First-principles data

Task: estimate the DFT (r2SCAN) result for CsCl-type RhIn [Pm-3m] (+0.8% (110) biaxial strain) (remark: without LO-TO splitting).
Answer: top optical phonon 179 cm⁻¹

Task: estimate the DFT (LDA) result for titanium iron cobalt silicide (TiFeCoSi) [F-43m] (+0.75% (001) biaxial strain).
Answer: density of states within about 0.2 eV of the Fermi level 0.669 states/eV per atom and mean Fermi velocity 1.857 10⁵ m/s

Q: What does rVV10 give for ZrV<sub>2</sub>S<sub>3</sub>Se<sub>3</sub> [P3m1]?
A: The energy of formation is -0.95 eV per atom.

Task: estimate the MACE-MPA-0 (machine-learned potential) result for TiVRuC [P-3m1].
Answer: energy of formation -0.53 eV per atom

Task: estimate the DFT-PBEsol result for manganese aluminum gallium silicide (Mn<sub>6</sub>Al<sub>2</sub>GaSi<sub>3</sub>) [Immm].
Answer: energy of mixing from Mn2AlSi and Mn2GaSi in the I4/mmm structure -3.296 meV/atom, Poisson's ratio (Hill average) 0.306, longitudinal speed of sound in a polycrystal 6.708 km/s, transverse speed of sound in a polycrystal 3.548 km/s and elastic Debye temperature 517.7 K

Task: estimate the DFT-PBEsol result for barium calcium oxide (BaCa<sub>2</sub>O<sub>3</sub>) [Immm] (remark: doubtful).
Answer: hole mass (harmonic mean over directions) 0.829 m_e

Q: What does DFT-PBEsol give for Zn2SnSiN4 [Pm]?
A: The shear modulus (Hill average) is 67.09 GPa, the Young's modulus (Hill average) is 173.5 GPa, the Poisson's ratio (Hill average) is 0.293, the longitudinal speed of sound in a polycrystal is 6.311 km/s, the transverse speed of sound in a polycrystal is 3.415 km/s and the elastic Debye temperature is 495.1 K.

Q: What does GAM give for La<sub>2</sub>Y<sub>2</sub>O<sub>4</sub>TeSe [Amm2]?
A: The mean electronic relative permittivity is 6.998 and the long-wavelength refractive index (mean over directions) is 2.645.

Task: estimate the TASK result for InGa<sub>2</sub>Al<sub>3</sub>As<sub>4</sub>Sb<sub>2</sub> [Cm] (+1.5% [100] uniaxial strain).
Answer: calculated band gap 1.02 eV

Q: What does SevenNet-l3i5 (machine-learned potential) give for ScZrAl intermetallic [P4/nmm]?
A: The volume is 21.2 Å³ per atom.

Q: What does DFT-PBEsol give for Na2ScSbSe4 [P2/m] (remark: without LO-TO splitting)?
A: The top optical phonon is 249 cm⁻¹.

Task: estimate the PET-OMAD-S (machine-learned potential) result for AgCuPS4 [I-4] (-4.5% biaxial strain in the (001) plane, other dimensions held) (remark: without LO-TO splitting).
Answer: top optical phonon 539 cm⁻¹